## SrCaAuAl (Amm2)
r²SCAN results
mean Sr Bader volume: 22.3 Å3
mean Ca Bader volume: 17.4 Å3
mean Au Bader volume: 45.2 Å3
mean Al Bader volume: 32.3 Å3

## Tl2SnS3 (C2/m)
r2SCAN+rVV10 results
number of 3p electrons per sulfur atom in filled states: 4.6
centroid of the occupied S 3p PDOS (E_VBM = 0): -2.50 eV

## MnRhO4 (I4_1md)
r2SCAN+U results
D(E_F): 0.12 per eV per atom

## Fr2Ga2As2O7 (Imm2)
r²SCAN results
Bader partial charge averaged over Fr sites: 0.89 e
Bader partial charge averaged over Ga sites: 1.95 e
Bader partial charge averaged over As sites: 1.73 e
Bader partial charge averaged over O sites: -1.31 e

## AmGe2VO7 (C2)
r2SCAN+U results
conduction-band effective mass 17° off the bc-plane normal: 7.8 m0
electron effective mass in a direction tilted 17 degrees from the c axis: 15 m0
conduction-band effective mass along b: 21 m0

## Ca8PdSn2 (C2/m)
r²SCAN results
colour parameter L*: 75
a* value: 1
yellowness (b*): 2
C*: 2

## Zr2PtZn (Amm2)
r²SCAN results
ħω_p (intraband, unscreened): 3.77 eV
minimum unscreened plasma energy over polarizations: 3.18 eV
lowest bulk plasmon energy: 14.16 eV
plasmonic quality factor −ε_1/ε_2 at 633 nm: 0.22
solar absorptance α_s (opaque): 42 %
VLT (10 nm film): 27 %

## Mg2Zn3Ge (R-3m)
r²SCAN results
ρλ along the worst axis: 13.2 ×10⁻¹⁶ Ω m²

## Co4ZnGa11 (P2/m)
r²SCAN results
modulus of rigidity: 67.0 GPa
Young's modulus E: 168 GPa
ν: 0.25
D_calc: 7.28 g/cm3
modulus of hydrostatic compression: 113 GPa
universal anisotropy index A^U: 0.43

## La6AgGa2 (Immm)
r²SCAN results
net magnetization: 0.13 μB/atom

## Au2SbS2 (C2/m)
r2SCAN+rVV10 results
electric field gradient (EFG) V_zz at antimony nuclei: -38.0 ×10²¹ V/m²
EFG asymmetry (Sb): 0.31
modulus of the antimony nuclear quadrupole coupling e²Qq/h: 500 MHz
max. NQR freq. (Sb): 147 MHz
electric field gradient (EFG) V_zz at sulfur nuclei: -7.31 ×10²¹ V/m²
EFG asymmetry (S): 0.73

## Lu2Br3 (C2/m)
r2SCAN+rVV10 results
volume per atom: 29.8 A^3/atom

## YTeS (Immm)
r2SCAN+rVV10 results
colour parameter L*: 69
a* value: -1
yellowness (b*): 18
C*: 18

## Sr(BF4)F (C2/c)
r²SCAN results
formation enthalpy: -3.54 eV atom⁻¹

## Ba3CeMgS6 (R-3c)
r2SCAN+rVV10 results
E(VB) − E(VB−1): 0.00 eV

## C20H14MnO10 (P-1)
r2SCAN+rVV10 shifted to the HSE06 gap results
n(589 nm) at 6° from the b axis: 1.55
refractive index at 589 nm for light polarized at 35° to a: 1.87
index of refraction at 589 nm for light polarized 30° from the c-axis: 2.20